First-principles data

2-atom nickel nucleus on α-cristobalite SiO2(101) bearing 4.9 single (non-geminal) silanols per nm², lowest form found, unreacted with the surface by HSE06+D3(BJ)//r2SCAN+rVV10 (remark: the same calculation in r2SCAN+rVV10 missed its lab check; rests on an intact structure that is metastable against reacting with the surface) → average adatom–adatom binding energy per atom of the cluster, isolated-adatom reference (positive = attractive) 0.85 eV, dissociation energy for loss of one atom as an isolated adatom 1.69 eV, E_bind per atom, free-atom reference (positive = stable) 1.50 eV
cluster of 3 Mg atoms on the clean Ti termination of TiN(111), lowest form found, unreacted with the surface by DFT (PBEsol) (remark: the same calculation in r2SCAN+rVV10 missed its lab check; the program warned about an electronic state; the slab's magnetism may be an artefact) → average adatom–adatom binding energy per atom of the cluster, isolated-adatom reference (positive = attractive) 0.06 eV, dissociation energy for loss of one atom as an isolated adatom 0.15 eV